First-principles data

PBEsol gives Au8AgIn2 (space group C2/m) an electronic density of states near the Fermi level (within about 0.4 eV) of 0.297 states/eV per atom.
r2SCAN gives ScAlN2 (space group C2/m) a density of 4.168 g/cm³, a ⟨d_NN⟩ of 2.095 angstrom, a lattice parameter a of 10.06 angstrom, a b-axis length of 3.032 angstrom, a c-axis length of 5.292 angstrom and a β angle of the conventional unit cell of 99.58 °.
r2SCAN predicts that Pd2Ni3GeSi3 (space group Amm2) (+2.4% shear deformation between [010] and [100]) has a ⟨d_NN⟩ of 2.382 angstrom, a d_min(Ge–first shell) of 2.558 angstrom and a maximum distance from Ge to its first-shell neighbors of 2.810 angstrom.
DD-r2SCANH predicts that ScInAl2N4 (space group Cmmm) (6 GPa) has a calculated band-gap energy of 3.8 eV.
r2SCAN gives CrSi2-type WAl2 (4 GPa) a cell volume per atom of 15 Å³ per atom.
LDA predicts that AgRbSn2O3 (space group R-3m) (remark: doubtful: it includes the strain energy of another functional's geometry) has an E_f of -1.1 eV per atom.
HSE06 predicts that Cs3SbO4 (space group Imm2) (remark: doubtful: two programs disagree under PBEsol) has a cell volume per atom of 27 Å³ per atom.
r2SCAN gives Zr2V2CN3 (space group Cmmm) (with the lattice vectors of Ti2V2CN3) an electronic density of states near the Fermi level (within about 0.2 eV) of 0.471 states/eV per atom.
optPBE-vdW gives Hf3B2N (space group P-3m1) a cell volume per atom of 13 Å³ per atom.
HISS predicts that LaIrFeB2 (space group I-4m2) has a cell volume per atom of 15 Å³ per atom.
SevenNet-l3i5 (machine-learned potential) gives LaAg3Sb2 (space group P-3m1) a lowest zone-centre optic mode frequency (negative when imaginary) of 36.69 cm⁻¹.
SevenNet-0 (machine-learned potential) gives HfPdNiAl (space group P-3m1) (remark: without LO-TO splitting) a top zone-centre optical mode of 317 cm⁻¹.
PBEsol gives La5Ag2Sn (space group I4/mcm) a calculated band-gap energy of 0.0 eV.
r2SCAN predicts that MgSc2SiO6 (space group R-3) has a B_0 of 158 GPa.
HSE06 predicts that ScRhInAl4 (space group P4/mmm) has an electronic density of states near the Fermi level (within about 0.2 eV) of 0.225 states/eV per atom, a modulus of rigidity (Hill average) of 61.69 GPa, a Young's modulus E in the Hill approximation of 154.6 GPa, an elastic modulus C11 of 209.9 GPa, an elastic modulus C12 of 45.72 GPa and an elastic modulus C13 of 58.21 GPa.
HSE06 predicts that In2GaSbN4 (space group Amm2) (with the lattice vectors of In2GaAlN4) has an electronic density of states near the Fermi level (within about 0.2 eV) of 0.170 states/eV per atom.